First-principles data

With DD-r2SCAN, we obtain for Hg on Si's site in 4H-SiC (space group P63mc) (on the hexagonal site of Si, net spin 2 μB at charge 0 and 1 μB at charge -1) (remark: such values missed their lab check) an E$_{rel}$ (q = 0, from the q = -1 geometry) of 0.28 eV, a Huang–Rhys factor in charge state 0, starting from the geometry of charge state -1 of 6.9, an effective phonon energy at charge 0, 0/-1 configuration coordinate of 31 meV, an E$_{rel}$ (q = -1, from the q = 0 geometry) of 0.31 eV, a Huang–Rhys factor in charge state -1, starting from the geometry of charge state 0 of 7.0 and an effective phonon energy at charge -1, 0/-1 configuration coordinate of 36 meV.
With r2SCAN, we obtain for an interstitial chlorine atom adjacent to a monovacancy in Si (M$_{tot}$ = 1 μ_B at q = +2, M$_{tot}$ = 0 μ_B at q = +1) (remark: may be a broken-symmetry spin state; one charge would lose its carrier to a band; such values missed their lab check) an E$_{rel}$ (q = +2, from the q = +1 geometry) of 0.06 eV, a Huang–Rhys factor in charge state +2, starting from the geometry of charge state +1 of 3.0, an effective phonon energy at charge +2, +2/+1 configuration coordinate of 18 meV, an E$_{rel}$ (q = +1, from the q = +2 geometry) of 0.04 eV, a Huang–Rhys factor in charge state +1, starting from the geometry of charge state +2 of 2.6 and an effective phonon energy at charge +1, +2/+1 configuration coordinate of 17 meV.
With r2SCAN, we obtain for interstitial K in α-quartz SiO2 (space group P3221) (net spin 0 μB at charge +1 and 1 μB at charge 0) (remark: one charge is never the lowest (negative U); from an extrapolated curve; such values missed their lab check) an E$_{rel}$ (q = 0, from the q = +1 geometry) of 3.46 eV.
With r2SCAN, we obtain for an oxygen monovacancy in indium gallium zinc oxide InGaZnO$_{4}$ (space group P2/m) (cations ordered, O site, first shell of 3 In + 1 Zn with mean distance 2.12 Å, m$_{tot}$ = 0 μB at q = +2 and 1 μB at q = +1, metastable (not lowest-energy) state at q = +2) (remark: one charge is never the lowest (negative U); such values missed their lab check) an E$_{rel}$ (q = +2, from the q = +1 geometry) of 0.92 eV, a Huang–Rhys factor in charge state +2, starting from the geometry of charge state +1 of 48, an effective phonon energy at charge +2, +2/+1 configuration coordinate of 15 meV, an effective phonon energy at charge +1, +2/+1 configuration coordinate of 13 meV and an emission bandwidth at 0 K for hole capture by a center of charge +1 of 0.36 eV.
With r2SCAN, we obtain for a substitutional rhodium atom in Ge (M$_{tot}$ = 1 μ_B at q = 0, M$_{tot}$ = 0 μ_B at q = -1) (remark: a lower electronic state was found; such values missed their lab check) an E$_{rel}$ (q = 0, from the q = -1 geometry) of 0.21 eV.
Calculations on an oxygen monovacancy adjacent to a substitutional fluorine impurity at the oxygen site in monoclinic HfO$_{2}$ (space group P2$_{1}$/c) (on O bonded to 3 Hf at 2.08 Å on average and O bonded to 3 Hf at 2.08 Å on average, magnetization 1 μB per cell at charge +2 and 0 μB per cell at charge +1, not the lowest-energy form at charge +1) with HSE06 (remark: the pair isn't bound at some charges; such values missed their lab check) yield an E$_{rel}$ (q = +2, from the q = +1 geometry) of 1.10 eV, a Huang–Rhys factor in charge state +2, starting from the geometry of charge state +1 of 37, an effective phonon energy at charge +2, +2/+1 configuration coordinate of 25 meV, an E$_{rel}$ (q = +1, from the q = +2 geometry) of 1.02 eV, a Huang–Rhys factor in charge state +1, starting from the geometry of charge state +2 of 35 and an effective phonon energy at charge +1, +2/+1 configuration coordinate of 23 meV.
With r2SCAN, we obtain for a substitutional nickel impurity at the gallium site in monoclinic Ga$_{2}$O$_{3}$ (on Ga bonded to 6 O at 2.00 Å on average, magnetization 0 μB per cell at charge +1 and 1 μB per cell at charge 0) (remark: such values missed their lab check) an E$_{rel}$ (q = +1, from the q = 0 geometry) of 0.82 eV, a Huang–Rhys factor in charge state +1, starting from the geometry of charge state 0 of 16, an effective phonon energy at charge +1, +1/0 configuration coordinate of 45 meV, an E$_{rel}$ (q = 0, from the q = +1 geometry) of 0.89 eV, a Huang–Rhys factor in charge state 0, starting from the geometry of charge state +1 of 18 and an effective phonon energy at charge 0, +1/0 configuration coordinate of 42 meV.
Calculations on a substitutional niobium impurity at the silicon site in beta-Si$_{3}$N$_{4}$ (M$_{tot}$ = 1 μ_B at q = 0, M$_{tot}$ = 2 μ_B at q = -1) with HSE06 (remark: such values missed their lab check) yield an E$_{rel}$ (q = 0, from the q = -1 geometry) of 0.82 eV, a Huang–Rhys factor in charge state 0, starting from the geometry of charge state -1 of 18, an effective phonon energy at charge 0, 0/-1 configuration coordinate of 37 meV, an E$_{rel}$ (q = -1, from the q = 0 geometry) of 0.82 eV, a Huang–Rhys factor in charge state -1, starting from the geometry of charge state 0 of 18 and an effective phonon energy at charge -1, 0/-1 configuration coordinate of 38 meV.
With r2SCAN, we obtain for a substitutional mercury impurity at the zirconium site in monoclinic ZrO$_{2}$ (space group P2$_{1}$/c) (M$_{tot}$ = 1 μ_B at q = -3, M$_{tot}$ = 0 μ_B at q = -4) (remark: one charge is never the lowest (negative U); it has rearranged away from the named sites; such values missed their lab check) an E$_{rel}$ (q = -3, from the q = -4 geometry) of 1.19 eV, a Huang–Rhys factor in charge state -3, starting from the geometry of charge state -4 of 75, an effective phonon energy at charge -3, -3/-4 configuration coordinate of 13 meV, an E$_{rel}$ (q = -4, from the q = -3 geometry) of 1.37 eV, a Huang–Rhys factor in charge state -4, starting from the geometry of charge state -3 of 66 and an effective phonon energy at charge -4, -3/-4 configuration coordinate of 17 meV.
With DD-r2SCAN, we obtain for Se on O's site in α-Al2O3 (space group R-3c) (net spin 0 μB at charge +4 and 1 μB at charge +3) (remark: it has rearranged away from the named sites; one charge is never the lowest (negative U); an unsure charge correction; such values missed their lab check) an E$_{rel}$ (q = +4, from the q = +3 geometry) of 2.31 eV, a Huang–Rhys factor in charge state +4, starting from the geometry of charge state +3 of 46, an effective phonon energy at charge +4, +4/+3 configuration coordinate of 46 meV, an E$_{rel}$ (q = +3, from the q = +4 geometry) of 2.13 eV, a Huang–Rhys factor in charge state +3, starting from the geometry of charge state +4 of 50 and an effective phonon energy at charge +3, +4/+3 configuration coordinate of 38 meV.
Calculations on an oxygen monovacancy in zinc oxide ZnO (M$_{tot}$ = 0 μ_B at q = +2, M$_{tot}$ = 1 μ_B at q = +1) with HSE06 (remark: one charge is never the lowest (negative U); from an extrapolated curve; such values missed their lab check) yield an E$_{rel}$ (q = +1, from the q = +2 geometry) of 1.05 eV and a Huang–Rhys factor in charge state +1, starting from the geometry of charge state +2 of 58.
With HISS, we obtain for As on C's site in C (space group Fd-3m) (net spin 0 μB at charge +1 and 1 μB at charge 0) (remark: such values missed their lab check) an E$_{rel}$ (q = +1, from the q = 0 geometry) of 0.26 eV, a Huang–Rhys factor in charge state +1, starting from the geometry of charge state 0 of 4.9, an effective phonon energy at charge +1, +1/0 configuration coordinate of 53 meV, an E$_{rel}$ (q = 0, from the q = +1 geometry) of 0.11 eV, a Huang–Rhys factor in charge state 0, starting from the geometry of charge state +1 of 3.1 and an effective phonon energy at charge 0, +1/0 configuration coordinate of 37 meV.
With HSE06, we obtain for a substitutional sulfur impurity at the oxygen site in magnesium oxide MgO (M$_{tot}$ = 0 μ_B at q = +4, M$_{tot}$ = 1 μ_B at q = +3) (remark: one charge is never the lowest (negative U); an unsure charge correction; such values missed their lab check) an E$_{rel}$ (q = +3, from the q = +4 geometry) of 3.12 eV.
Calculations on a vacancy of B in cubic BAs (space group F-43m) (net spin 1 μB at charge -2 and 0 μB at charge -3) with HSE06 (remark: such values missed their lab check) yield an E$_{rel}$ (q = -2, from the q = -3 geometry) of 0.12 eV, a Huang–Rhys factor in charge state -2, starting from the geometry of charge state -3 of 5.1, an effective phonon energy at charge -2, -2/-3 configuration coordinate of 23 meV, an E$_{rel}$ (q = -3, from the q = -2 geometry) of 0.13 eV, a Huang–Rhys factor in charge state -3, starting from the geometry of charge state -2 of 5.5 and an effective phonon energy at charge -3, -2/-3 configuration coordinate of 23 meV.
With r2SCAN, we obtain for a substitutional silver impurity at the gallium site in gallium nitride GaN (M$_{tot}$ = 3 μ_B at q = +1, M$_{tot}$ = 2 μ_B at q = 0) (remark: such values missed their lab check) an E$_{rel}$ (q = +1, from the q = 0 geometry) of 0.31 eV, a Huang–Rhys factor in charge state +1, starting from the geometry of charge state 0 of 7.9, an effective phonon energy at charge +1, +1/0 configuration coordinate of 27 meV, an E$_{rel}$ (q = 0, from the q = +1 geometry) of 0.33 eV, a Huang–Rhys factor in charge state 0, starting from the geometry of charge state +1 of 8.0 and an effective phonon energy at charge 0, +1/0 configuration coordinate of 29 meV.
With DD-r2SCAN, we obtain for Ti on Ga's site in zinc-blende GaAs (space group F-43m) (net spin 0 μB at charge +1 and 1 μB at charge 0) (remark: such values missed their lab check) an E$_{rel}$ (q = +1, from the q = 0 geometry) of 0.12 eV, a Huang–Rhys factor in charge state +1, starting from the geometry of charge state 0 of 5.4, an effective phonon energy at charge +1, +1/0 configuration coordinate of 21 meV, an E$_{rel}$ (q = 0, from the q = +1 geometry) of 0.12 eV, a Huang–Rhys factor in charge state 0, starting from the geometry of charge state +1 of 5.4 and an effective phonon energy at charge 0, +1/0 configuration coordinate of 21 meV.
With r2SCAN, we obtain for a substitutional nickel impurity at the silicon site in zincblende SiGe (ordered compound, not a random alloy, M$_{tot}$(q = 0) = 2 μB, M$_{tot}$(q = -1) = 1 μB) (remark: the same atoms are lower as another defect; the spin is unsure; such values missed their lab check) an E$_{rel}$ (q = 0, from the q = -1 geometry) of 0.14 eV, a Huang–Rhys factor in charge state 0, starting from the geometry of charge state -1 of 12, an effective phonon energy at charge 0, 0/-1 configuration coordinate of 11 meV, an E$_{rel}$ (q = -1, from the q = 0 geometry) of 0.05 eV, a Huang–Rhys factor in charge state -1, starting from the geometry of charge state 0 of 3.7 and an effective phonon energy at charge -1, 0/-1 configuration coordinate of 13 meV.